crystal	system	method	remark	activation energy barrier, intermediate as reference [eV]	transition-state energy relative to the separated reactants [eV]	backward barrier from an intermediate [eV]	Ea,overall (largest rise from any state to a later one, incl. desorption) [eV]
α-cristobalite SiO2(101) with 4.9 single silanols per nm²	etch step (*O)SiF3 + HF(g) + H2O(g) → *OH + H2O(g) + SiF4(g) (HF breaking the last Si-O back bond, with H2O as the proton's relay; once the site has reacted with 2 HF), 1.63 nm² cell	r2SCAN+rVV10	this method missed its lab check on barriers	0.86	-0.53	0.63	1.28